HISS gives interstitial H near the interface of Si0.5Ge0.5 strained to Si(001) (8.1 Å into the Si0.5Ge0.5 from interface 1, bonded to 1 Ge + 1 Si at charge +1, bonded to 1 Si at charge -1) (remark: one site in one model; the same calculation in HSE06 missed its lab check) a Fermi level position above the Si0.5Ge0.5 VBM where the stable charge state changes between +1 and -1 of 0.48 eV. r²SCAN gives an O vacancy near the interface of SiO2 on Si0.5Ge0.5(001) strained to Si (2.1 Å into the amorphous SiO2 from interface 2, at a site bonded to 2 Si) (remark: one site in one model; one charge is only metastable; the defect moves or rebonds away from this site; the same calculation in HSE06 missed its lab check) a Fermi level position above the Si0.5Ge0.5 VBM where the stable charge state changes between +2 and +1 of -1.00 eV, a Fermi level position above the Si0.5Ge0.5 VBM where the stable charge state changes between +2 and 0 of -1.37 eV and a Fermi level position above the Si0.5Ge0.5 VBM where the stable charge state changes between +1 and 0 of -1.75 eV.